{"compound": "Hf₅Sc₁₈LaN₂₄", "space_group": "I4/mmm, No. 139", "method": "DFT-PBEsol", "formation energy per atom [eV/atom]": -2.03}